{"compound": "P63/mmc Nb2GaC(10-10) on R-3m BaGeF6(11-20)", "method": "r2SCAN+rVV10", "remark": "this method failed a lab check: work of separation", "interface separation energy [J/m²]": 0.31}
{"compound": "rhombohedral alumina(0001) contacted by hexagonal Yb3Si5(10-10)", "method": "r2SCAN+rVV10 with HSE06 band edges", "remark": "this method failed a lab check: a barrier's change between two metals on one substrate", "φ_Bn [eV]": 3.02, "φ_Bp [eV]": 5.17}
{"compound": "tetragonal zinc tin antimonide (100) on top of cubic cadmium selenide (100), lattice match 3", "method": "r2SCAN+rVV10 with HSE06 band edges", "remark": "not checked against measurements", "VBM of ZnSnSb2 relative to CdSe [eV]": 1.72, "CBM of ZnSnSb2 relative to CdSe [eV]": 0.69}
{"compound": "orthorhombic CaAg(010)/tetragonal MnIr(110) interface", "method": "r2SCAN+rVV10", "interface separation energy [J/m²]": 2.46, "minimum distance across the interface d_min [angstrom]": 2.69, "V_CPD [eV]": -2.03}
{"compound": "tetragonal Hf5Te4(110)/titanium dioxide (100) (P4_2/mnm) interface", "method": "r2SCAN+rVV10", "minimum distance across the interface d_min [angstrom]": 2.00, "interface dipole Δ [eV]": -1.99}
{"compound": "Si→Al substitution at the Ti5Si3(10-11)/Si(001) junction interface", "system": "1.69×10¹⁴ per cm²", "method": "HSE06", "remark": "another sort of site lies lower; a nearly equal site gives another shift; the contact is strongly strained; an idealized interface; the same calculation in r2SCAN failed its lab check", "energy on the substitutional site in the interior of Si relative to the main interface site [eV]": 1.49, "E_rel (substitutional, Si atomic layer 3, main interface site = 0) [eV]": 0.00, "substitutional impurity energy in the second atomic plane of silicon, referenced to the principal interface site [eV]": 0.09, "E_rel (Si site, Ti5Si3 interior, main interface site = 0) [eV]": 1.87}
{"compound": "As incorporated on Ge or Si sites at the boundary between the Si0.5Ge0.5 layer and the underlying Si(111)", "system": "1.95×10¹⁴ per cm²", "method": "HSE06", "remark": "the alloy is an ordered stand-in", "impurity energy at the interface relative to the Si interior [eV]": 0.01, "energy to transfer the dopant from the Si0.5Ge0.5 interior to the interface [eV]": -0.08, "transfer energy from bulk Si to bulk Si0.5Ge0.5 [eV]": 0.09}
{"compound": "F-43m GaSb(110) on I-42d AgAlTe2(110), fit 3", "method": "r2SCAN+rVV10 with HSE06 band edges", "remark": "this method missed its lab check", "VBM of GaSb relative to AgAlTe2 [eV]": 0.88, "CBM of GaSb relative to AgAlTe2 [eV]": -0.47}
{"compound": "In on AlAs(110)", "method": "r²SCAN", "areal energy density of the interface [J/m²]": 0.38}
{"compound": "amorphous Be0.9Si0.1O1.1 on Si", "method": "r²SCAN", "remark": "a learned potential made the glass; this method failed its lab check", "insulator density [g/cm3]": 2.351, "optical permittivity of the dielectric": 2.562}
{"compound": "4H SiC(11-20) on Cmc21 Si2N2O(110)", "method": "r2SCAN+rVV10", "interface separation energy [J/m²]": 3.49, "minimum distance across the interface d_min [angstrom]": 1.77, "interface dipole Δ [eV]": 0.39}
{"compound": "interface between Au3Zn and aluminum nitride (000-1)", "method": "r²SCAN", "areal energy density of the interface [J/m²]": 1.48}
{"compound": "orthorhombic SrCaSi(001)/monoclinic yttrium orthosilicate (11-1) interface", "method": "r2SCAN+rVV10", "interface separation energy [J/m²]": 1.24, "minimum distance across the interface d_min [angstrom]": 2.19, "interface dipole Δ [eV]": 0.70}
{"compound": "interface between Ru2Si and silicon(110), with N segregation", "method": "r²SCAN", "areal energy density of the interface [J/m²]": -0.58}
{"compound": "cubic thorium(100)/orthorhombic silicon disulfide (010) interface", "method": "r2SCAN+rVV10", "remark": "this method failed a lab check: work of separation", "interface separation energy [J/m²]": 1.86}
{"compound": "tetragonal copper aluminum diselenide (101) on top of hexagonal potassium bismuthide (10-10)", "method": "r2SCAN+rVV10 with HSE06 band edges", "VBM of CuAlSe2 relative to K3Bi [eV]": -1.75, "CBM of CuAlSe2 relative to K3Bi [eV]": 0.39}
{"compound": "Ag(111) on BaWO4(101) (scheelite structure)", "method": "r2SCAN+rVV10", "vertical distance across the interface [angstrom]": 2.64}
{"compound": "cubic silicon(111)/cubic germanium(111) interface", "method": "r2SCAN+rVV10", "minimum distance across the interface d_min [angstrom]": 2.40}
{"compound": "rhombohedral bismuth selenide (0001) on top of hafnium oxide (100) (Pca2_1)", "method": "r2SCAN+rVV10 with HSE06 band edges", "VBM of Bi2Se3 relative to HfO2 [eV]": 2.35}
{"compound": "rhombohedral Ba2NF(0001) contacted by hexagonal Ta2AlC(0001)", "method": "r2SCAN+rVV10 with HSE06 band edges", "remark": "this method failed a lab check: a barrier's change between two metals on one substrate", "φ_Bn [eV]": 1.24, "φ_Bp [eV]": 0.60}
{"compound": "tetragonal SrAu2O4(110)/hexagonal boron nitride (0001) interface", "method": "r2SCAN+rVV10", "interface separation energy [J/m²]": 0.46, "minimum distance across the interface d_min [angstrom]": 1.51, "interface dipole Δ [eV]": 0.06}
{"compound": "interface between zirconium digermanide and SiGe(001)", "method": "r2SCAN with HSE06 band edges", "φ_Bn [eV]": 0.59, "φ_Bp [eV]": 0.44}
{"compound": "NiSi2(110)/Si(110), F interstitial at the interface", "system": "1.59×10¹⁴ per cm²", "method": "HSE06", "remark": "another sort of site lies lower; a lone dopant may differ; an idealized interface; the same calculation in r2SCAN failed its lab check", "electron Schottky barrier height [eV]": 0.25, "valence-band Schottky barrier [eV]": 0.90}
{"compound": "Fdd2 Ba3P4(010) on P-4m2 AlGaAs2(100) [zincblende (110)]", "method": "r2SCAN+rVV10", "interface separation energy [J/m²]": 0.98, "minimum distance across the interface d_min [angstrom]": 2.41, "interface dipole Δ [eV]": -1.44}
{"compound": "cubic ceria(110) on top of trigonal Cs2PtC2(10-10)", "method": "r2SCAN+rVV10 with HSE06 band edges", "VBM of CeO2 relative to Cs2PtC2 [eV]": -2.75, "CBM of CeO2 relative to Cs2PtC2 [eV]": -0.79}
{"compound": "substitutional As on the Si site at the type-B CoSi2/Si(111) interface", "system": "0.65×10¹⁴ per cm²", "method": "r²SCAN", "remark": "the contact is strongly strained; an idealized interface; this method failed its lab check", "impurity energy at the interface relative to the Si interior [eV]": -0.69, "energy to transfer the dopant from the CoSi2 interior to the interface [eV]": -0.99}
{"compound": "YS on AlN(0001)", "method": "r²SCAN", "areal energy density of the interface [J/m²]": 0.73}
{"compound": "lead(001) on MnP-type platinum silicide (011)", "method": "r2SCAN+rVV10", "work of interfacial separation per unit area [J/m²]": 1.30, "effective work of adhesion min(W_sep, 2γ_metal) [J/m²]": 0.93, "wetting angle θ [deg]": 0, "vertical distance across the interface [angstrom]": 2.21}
{"compound": "trigonal tantalum hemicarbide (10-10)/hexagonal aluminum nitride (10-10) interface", "method": "r2SCAN+rVV10", "minimum distance across the interface d_min [angstrom]": 2.00, "interface dipole Δ [eV]": 0.54}
{"compound": "orthorhombic disilicon dinitride oxide (010)/cubic nickel(111) interface", "method": "r2SCAN+rVV10", "remark": "this method missed its lab check", "out-of-plane electronic dielectric constant of the film": 3.27}
{"compound": "orthorhombic phosphorus pentoxide (100) contacted by cubic thorium mononitride (100)", "method": "r2SCAN+rVV10 with HSE06 band edges", "remark": "this method failed a lab check: a barrier's change between two metals on one substrate", "φ_Bn [eV]": 2.03, "φ_Bp [eV]": 5.58}
{"compound": "P-3m1 CaMg2N2(10-11) on P2/c ZnWO4(010)", "method": "r2SCAN+rVV10 with HSE06 band edges", "VBM of CaMg2N2 relative to ZnWO4 [eV]": 3.54, "CBM of CaMg2N2 relative to ZnWO4 [eV]": 2.50}